Simulation summary

ordered Sr<sub>0.5</sub>Ca<sub>1.5</sub>Pb in I-42d, No. 122 | HSE06 | theoretical minimum direct band gap 1.05 eV
ZrIrZnAl in F-43m | r2SCANh | theoretical minimum direct band gap 1.50 eV | theoretical density 9.86 g/cc
Ba3MgSi2O8 in P-3m1 | HSE06 | theoretical minimum direct band gap 6.74 eV
CaAgI<sub>3</sub> in P-3m1, No. 164 | r2SCAN | theoretical minimum direct band gap 2.58 eV